DFT results

| Formula | Symmetry | Functional | Remark | Highest Γ-point phonon frequency [cm-1] |
|---|---|---|---|---|
| Cu8Sn3 | C2/m | GGA-PBEsol | without LO-TO splitting | 204 |